CsAcSSe(11-20) surface (R3m) (4.5 Å thick layer) was studied in GGA-PBEsol, where its IP equals 4.6 eV. Within rVV10, a two-dimensional (2D) nanosheet of Cu2CrS4 (P-42m) (thickness of 3 layers) is found to have an IP of 5.5 eV. Within r²SCAN, the (11-20) surface of GaAl3As2Sb2 (P3m1) (6.3 Å film) is found to have an IP of 5.3 eV. Within HSEsol+SOC, the (001) surface of Ba2SrS3 (Immm) (13.2 Å film) is found to have an IP of 4.3 eV. CdIn4As4Se(11-20) surface (R3m) (8.6 Å thick layer) was studied in HSE06, where its IP equals 5.4 eV. A sheet of ZrSn4S10 was studied in optB88-vdW, where its IP equals 6.8 eV. Cd2Zn2S3Se(11-20) surface (R3m) (8.0 Å thick layer) was studied in r²SCAN, where its IP equals 6.2 eV. Within HSE06, Tl2SeCl2Br4(101) surface (I4/m) (17.4 Å thick layer) is found to have an IP of 7.1 eV.